formula; symmetry; case; method; remark; result
CdHgSTe; P3m1; -; SevenNet-l3i5 (machine-learned potential); -; minimum optical phonon frequency ω_min at the Γ point (imaginary modes negative) 24.59 cm^-1
Zn5S3Se2; Cm; neutral S-on-Se antisite (site 2 of 2), 30-atom cell; HSE06@PBE; -; "computed largest spacing between adjacent energy levels near the Fermi level 2.438 eV; computed ε(lowest unoccupied) − ε(highest occupied) 2.438 eV"
bulk Janus 3R-MoSSe; -; two-dimensional (2D) nanosheet, number of layers: 3; rev-vdW-DF2; doubtful; ionization potential (IP) 3.9 eV
YVO₄; I4₁/amd; (100)-oriented surface, 3.6-Å-thick slab; DFT (PBEsol); -; electron affinity χ 3.7 eV
Al₂NP; P3m1; (11-20)-oriented surface, 7.0-Å-thick slab; PBEsol+D3; -; ionization potential (IP) 5.2 eV
Zr₁₀Al₆O; P-31m; neutral V(Zr) defect (site 3 of 3), 34-atom supercell, elemental reference states; DFT (PBEsol); doubtful: it includes the strain energy of another functional's geometry; formation energy E_f 2.5 eV
W₂Re; -; (001)-oriented slab, ≈13-Å-thick layer, film plane {110} in the underlying cubic frame, outermost W exchanged for Nb; WC; -; density of states at the Fermi level 0.839 states/eV per atom
Ba₄Si₇Ge; C2; -; DFT-LDA; doubtful: it includes the strain energy of another functional's geometry; ΔH_f -0.4 eV atom⁻¹